Computed values

| formula | symmetry | method | result |
|---|---|---|---|
| Cu3Sr5 | I4/mcm, #140 | r²SCAN | interband ε2 (3 eV) 4.2; interband ε2 (5 eV) 1.9 |
| NiCaGe3 | I4mm, #107 | r²SCAN | interband ε2 (0.5 eV) 52; interband ε2 (0.75 eV) 47; interband ε2 (1 eV) 44; interband ε2 (1.25 eV) 23; interband ε2 (1.5 eV) 18; interband ε2 (2 eV) 24 |